Calculated properties

When Sc2HfTe4 [Cmmm] is calculated with BEEF-vdW, the average volume per atom is 28 Å³ per atom.
When La3LuO6 [P3m1] is calculated with r²SCAN, the theoretical bandgap is 4.2 eV.
We ran r²SCAN on α-SnS (at 4 GPa) and found that its longest Sn–X distance (X = first-shell neighbor) is 2.635 Å and its volumetric strain is -10.55 %.
We ran r²SCAN on Ba2CrSbO6 [Fm-3m] and found that its lowest optical-branch frequency at the BZ center (negative for an imaginary mode) is 133.2 cm-1.